α-cristobalite SiO2(101) with a surface NH2 density of 4.9 nm⁻², reaction N-H* + Ru(tmm)(CO)3 → N-Ru(CO)3(tmm·H)* (Ru(tmm)(CO)3 = tricarbonyl(trimethylenemethane)ruthenium), 1.63 nm² surface unit cell, gas-phase pressure of 10 Pa; transition-state theory on ωB97M-V//r2SCAN+rVV10 (remark: r2SCAN+rVV10 missed its lab check on sticking probabilities; a lower path may exist; the slab has a lower form; the surface is metastable, as it has a lower form; with estimated vibrations); Arrhenius activation energy of the reaction from the adsorbed state (250 °C): 1.30 eV; log10 of the rate constant of the reaction from the adsorbed state in s⁻¹ (250 °C): -0.2; log10 of the reverse rate constant in s⁻¹ (250 °C): 2.6; log10 of the forward rate per site in s⁻¹, ignoring the reverse reaction (250 °C): -8.3
pristine W(110), reaction Al(iBu)3 → Al(iBu)2* + iBu* (Al(iBu)3 = triisobutylaluminium) at a full inhibitor layer of butanethiol (bound by BuSH → C4H9S* + ½ H2; 6.1 per nm²), supercell area of 1.48 nm²; rev-vdW-DF2//r2SCAN+rVV10 (remark: not checked against measurements; from a constrained structure, not a true saddle); transition-state energy (relative to the separated reactants): 11.19 eV; activation barrier (from the adsorbed state): 11.68 eV; shift of the transition-state energy by the inhibitor (inhibited less uninhibited surface, each at its best site): 13.77 eV
clean distorted cubic-phase TaN(100), reaction EtOH → OEt* + H* (by O-H scission, with the H going to the surface's N; EtOH = ethanol), supercell area of 1.54 nm²; optB88-vdW//r2SCAN+rVV10 (remark: r2SCAN+rVV10 missed its lab check on barriers; a structure isn't fully relaxed; its electronic state is in doubt; the ideal slab's distortion is peculiar to this cell); activation barrier (from the adsorbed state): 0.30 eV; transition-state energy (relative to the separated reactants): -0.88 eV
pristine Ru(0001), reaction Cu(hfac)2 → Cu(hfac)* + hfac* (Cu(hfac)2 = bis(hexafluoroacetylacetonato)copper), supercell area of 1.57 nm²; r2SCAN+rVV10 (remark: an unconfirmed saddle); Cu-O distance at the transition state (a bond that the reaction breaks, shorter of two): 2.44 Å; Cu-O distance at the transition state (a bond that the reaction breaks, longer of two): 2.56 Å; lower bound on the transition state's imaginary frequency: 33 cm-1
amorphous Al2O3 with 7.2 OH per nm², reaction SiCl4 → SiCl3* + Cl* (with one of the surface's OH pulled off it and onto the Si in the product's settled form, so that the unit has no bond to the surface), 1.11 nm² cell; r2SCAN+rVV10 (remark: one patch of a glass that a learned potential made; other bonds change too; the slab has a lower form); Si-O distance at the transition state (a bond that the reaction forms): 1.68 Å; Cl-Al distance at the transition state (a bond that the reaction forms): 2.98 Å; Si-Cl distance at the transition state (a bond that the reaction breaks): 2.73 Å; lower bound on the transition state's imaginary frequency: 97 cm-1
amorphous HfO2 surface with 6.7 F atoms per nm², MoO2Cl2 adsorbed on a full inhibitor layer of (dimethylamino)trimethylsilane (bound by SiMe3(NMe2) + F* → C2H6N* + SiC3H9F; 2.5 per nm²), supercell area of 1.19 nm²; r2SCAN+rVV10 (remark: one patch of a glass that a learned potential made; the slab has a lower form); shortest distance from the molecule's Mo to the surface's F: 2.07 Å; shortest distance from the molecule's O to the surface's Hf: 2.17 Å; height of the precursor's Mo above the undisturbed layer's top heavy atom: 0.5 Å; net Bader charge of the adsorbed molecule: -0.07 e
pristine Cu(111), bis(cyclopentadienyl)dimethylhafnium adsorbed on a full inhibitor layer of 3-hexyne (bound by hexyne → C6H9* + ½ H2; 2.7 per nm²), less one molecule per cell,, supercell area of 1.48 nm²; optB88-vdW//r2SCAN+rVV10 (remark: not checked against measurements); molecular adsorption energy (negative if bound): -1.16 eV
pristine TiN(100), reaction [C2H2N3]* + Mo(CO)6 → [C2H2N3]Mo(CO)5* + CO at a full inhibitor layer of 1,2,4-triazole (bound by triazole → C2H2N3* + ½ H2; 5.6 per nm²), 1.78 nm² surface unit cell, gas-phase pressure of 10 Pa; transition-state theory on r2SCAN+rVV10 (remark: not checked against measurements; from a constrained structure, not a true saddle; with estimated vibrations); log10 of the net rate per site in s⁻¹, ignoring competing reactions (150 °C): -8.9; log10 of the net rate per site in s⁻¹, ignoring competing reactions (250 °C): -7.6; log10 of the net rate per site in s⁻¹, ignoring competing reactions (350 °C): -6.6
a-Si2N2O with NH2, OH and NH surface densities of 1.7, 3.4 and 3.4 nm⁻², tetrakis(dimethylamido)hafnium adsorbed on a full inhibitor layer of (dimethylamino)trimethylsilane (bound by SiMe3(NMe2) + H* → SiC3H9* + C2H7N; 2.5 per nm²), less one molecule per cell,, supercell area of 1.18 nm²; r2SCAN+rVV10 (remark: not checked against measurements; one patch of a glass that a learned potential made; the slab has a lower form); molecular adsorption energy (negative if bound): -0.83 eV
pristine Co(0001), HfCl4 adsorbed on a full inhibitor layer of trimethoxy(propyl)silane (bound by Si(nPr)(OMe)3 → SiC6H15O3* + ½ H2; 1.4 per nm²), less one molecule per cell,, supercell area of 1.47 nm²; transition-state theory on r2SCAN+rVV10 (remark: not checked against measurements; the inhibitors move aside, over an unknown barrier; with estimated vibrations); Arrhenius activation energy of molecular desorption (250 °C): 2.29 eV; log10 of the prefactor of molecular desorption in s⁻¹ (250 °C): 17.5; log10 of the rate constant of molecular desorption in s⁻¹ (150 °C): -9.8; log10 of the rate constant of molecular desorption in s⁻¹ (250 °C): -4.6; log10 of the rate constant of molecular desorption in s⁻¹ (350 °C): -1.0
pristine Mo(110), reaction MoO2Cl2 → MoO2Cl2* (between the inhibitors) at a full inhibitor layer of (dimethylamino)dimethyl(octyl)silane (bound by SiMe2(nOct)(NMe2) → SiC12H28N* + ½ H2; 2.6 per nm²), less one molecule per cell,, 1.54 nm² surface unit cell, gas-phase pressure of 10 Pa; transition-state theory on r2SCAN+rVV10 (remark: not checked against measurements; from a constrained structure, not a true saddle; the adsorbed precursor is ionized, so this holds only at about one per cell; the top may be a constrained point on the way into the layer; with estimated vibrations); log10 of the prefactor of the reaction from the adsorbed state in s⁻¹ (400 °C): 12.2
amorphous RuO2 film on Ru(0001) bearing 3.8 OH/nm² (model of the native oxide on Ru), reaction [C6H6N]* + MoCl5 → Cl* + [C6H6N]MoCl4 at a full inhibitor layer of aniline (bound by aniline + OH* → C6H6N* + H2O; 3.8 per nm²), 1.57 nm² surface unit cell, gas-phase pressure of 10 Pa; transition-state theory on r2SCAN+rVV10 (remark: not checked against measurements; a structure isn't fully relaxed; from a constrained structure, not a true saddle; one patch of a glass that a learned potential made; with estimated vibrations); log10 of the reaction probability per collision (400 °C): -6.7